OSn2Ti6 (space group P-3m1, trigonal), (0001) slab, a half-occupied layer of O termination above Sn by r2SCAN meta-GGA -> surface energy σ 1.47 J/m²